Simulation summary

near-interface Zn_Hf in an a-HfO2/a-InGaZn4O7 stack, site in the amorphous HfO2 film, 1.7 Å off interface 1, CN = 7 (O) by HISS (remark: one site in one model; shallow levels aren't counted; includes a wider rearrangement of the stack) => stable defect charge at EF − EV = 0, with EV that of a-InGaZn4O7 -1 e, stable charge state with the Fermi level at the conduction band minimum of a-InGaZn4O7 -2 e
near-interface Zn_Al in an a-Al2O3/a-InGaZn4O7 stack, site in the amorphous Al2O3 film, 5.1 Å off interface 2, CN = 5 (O) by HISS (remark: one site in one model; shallow levels aren't counted; includes a wider rearrangement of the stack) => stable defect charge at EF − EV = 0, with EV that of a-InGaZn4O7 1 e, stable charge state with the Fermi level at the conduction band minimum of a-InGaZn4O7 -1 e